DFT results

With LAK, we obtain for GaAlB2N4 [Pm] a formation energy of -0.94 eV/atom.
Calculations on Pt2Si2SO5 [Cm, no. 8] with PBEsol (remark: doubtful: it includes the strain energy of another functional's geometry) yield a formation energy of -1.24 eV/atom.
Calculations on RbKAuAs [P21/m, no. 11] with PBEsol yield a formation energy of -0.47 eV/atom.
Calculations on InLaPt2Al2 [P-3m1, no. 164] with r2SCAN yield a formation energy of -0.93 eV/atom.
With N12, we obtain for NbV2Si6 [C222, no. 21] a formation energy of -0.77 eV/atom.
With r2SCAN, we obtain for KNaO6At2 [R3, no. 146] a formation energy of -1.03 eV/atom.
Calculations on Fe4Co2Al3Si3 [Imm2, no. 44] with HSE06 yield a formation energy of -0.19 eV/atom.
With optB88-vdW, we obtain for Sn2S3Te [C2/m] (remark: doubtful: it includes the strain energy of another functional's geometry) a formation energy of -0.31 eV/atom.
With SevenNet-0 (machine-learned potential), we obtain for MgGa5 [P-62m, no. 189] a formation energy of -0.04 eV/atom.
With PET-OMat-S (machine-learned potential), we obtain for Cd4Pb2SSe5 [P3m1, no. 156] a formation energy of -0.54 eV/atom.
With HSE06, we obtain for RuCuAl [Cmcm, no. 63] a formation energy of -0.25 eV/atom.
With BLYP, we obtain for In4C3 [R-3m] a formation energy of 0.92 eV/atom.
Calculations on Ta4Nb2C3 [P31m, no. 157] with AM05 yield a formation energy of -0.62 eV/atom.
Calculations on LaLuS3 [Cmcm, no. 63] with r2SCAN yield a formation energy of -2.48 eV/atom.
With SevenNet-l3i5 (machine-learned potential), we obtain for Rb4H2O2BrCl [Pm] a formation energy of -1.54 eV/atom.
Calculations on ZrAuAl2 [P4/mmm, no. 123] with RPA@r2SCAN yield a formation energy of -0.57 eV/atom.